[LDA] Cu5AgPt4 in P4/mmm, (101) surface, 5.4 Å film (remark: doubtful: it includes the strain energy of another functional's geometry): surface energy σ = 2.50 J/m2
[HSE06] WFeIr6 in P4/mmm, neutral Ir vacancy (site 1 of 2), 32-atom cell: DOS near E_F (about ±0.4 eV) = 0.440 states/eV per atom, cell spin magnetic moment = 0.000 μ_B, maximum local spin moment = 3.734 μ_B